formula	system	theory	remark	result
aniline adsorbed on amorphous SiO2 with 4.1 OH per nm²	coverage 0.69 × 10¹⁴ cm⁻², molecular state	r2SCAN+rVV10	one small patch, and a learned potential made the glass; the surface is metastable, as it has a lower form	shortest hydrogen bond (O-H···N, from the surface's H to the acceptor) 1.75 Å; largest change in C-N bond length on adsorption 0.024 Å
Si(OEt)4 adsorbed on amorphous Si3N4 with 4.3 NH2 and 4.3 NH per nm²	coverage 0.86 × 10¹⁴ cm⁻², molecular state	r2SCAN+rVV10	one small patch, and a learned potential made the glass; the surface is metastable, as it has a lower form	shortest hydrogen bond (N-H···O, from the surface's H to the acceptor) 2.09 Å; largest change in C-O bond length on adsorption 0.016 Å
HF on NH2/H-terminated GaN(10-10), one NH2 per top Ga and one H per top N	coverage 1.01 × 10¹⁴ cm⁻², molecular state	r2SCAN+rVV10	at best metastable, as a reacted form is lower in r2SCAN+rVV10	shortest hydrogen bond (F-H···N, from the adsorbate's H to the acceptor) 1.44 Å; largest change in F-H bond length on adsorption 0.116 Å
amorphous Al2O3 bearing 7.2 OH per nm², with adsorbed HBr	coverage 0.90 × 10¹⁴ cm⁻², molecular state	r2SCAN+rVV10	one small patch, and a learned potential made the glass; the surface is metastable, as it has a lower form; at best metastable, as a reacted form is lower in r2SCAN+rVV10	shortest hydrogen bond (Br-H···O, from the adsorbate's H to the acceptor) 1.70 Å; largest change in Br-H bond length on adsorption 0.056 Å